DFT results

Crystal; Symmetry; System; Method; Remark; Net magnetic moment [μB per atom]; experiment
Mn2Ca3SrO8; P4mm; -; r2SCAN; -; 0.00; -
ZrTi2VN4; P2/m; -2% biaxial strain in the (010) plane; PBEsol; -; 0.04; -
Fe2Sr3O5Br2; I4/mmm; +1.5% biaxial strain in the (001) plane; LDA; not the ground state; 0.64; -
AgNi; R-3m; -; LDA; -; 0.03; -
FeCo3S8; R-3; -; PBE; -; 0.25; -
PdMn3; P-6m2; -; PBEsol; doubtful; 0.39; -
CoSbO4; I-4m2; -; PBEsol; doubtful; 0.17; -
NiCrSe2; P-3m1; at 7.5 GPa; PBEsol; -; 0.57; -
NiCo2Fe2; R3m; +1.5% uniaxial strain along [11-20], other dimensions held; LDA; -; 1.71; -
NiCoFe2; P4/mmm; -1% biaxial strain in the (001) plane; r2SCAN; -; 2.21; -
Al5Ni3CoRu; Amm2; +3% uniaxial strain along [010], other dimensions held; PBE; -; 0.09; -
V6SrBa2O18; C222; -; r2SCAN; -; 0.00; -
Co2AlO4; Fd-3m; -; r2SCAN; -; 1.00; -
NbMnP2; P-3m1; at 4.5 GPa; AM05; -; 0.37; -
WVSe4; -; isolated sheet; LDA; doubtful: the smearing may have much effect on the result; 0.00; -
CrHfN2; P4/mmm; -; PBE; -; 0.73; -
VMoO5 (vanadyl molybdate); -; isolated sheet, -1% uniaxial strain in its plane, at right angles to a shortest lattice vector; r2SCAN; doubtful; 0.14; -
NiLi5OF5; P4/mmm; -; r2SCAN; -; 0.00; -
Fe2BiTiO6; R3; -2.25% uniaxial strain along [0001]; PBEsol; not the ground state; 0.90; -
Ni3Co3Fe2; P-4m2; -; PBEsol; -; 1.46; -
Pd2MnSb; P4/mmm; spins ferromagnetic; AM05; -; 1.04; Pd2MnSb (phase not stated): saturation moment per atom 1.1 μB
CrMgPBr; Pmm2; +4.5% shear strain between [010] and [001]; HSE06; -; 1.00; -
Zr2VRu3Si3; Amm2; -2.4% biaxial strain in the (001) plane; PBE; -; 0.05; -
Cs4CuNiF8; P4/mmm; -; r2SCAN; -; 0.21; -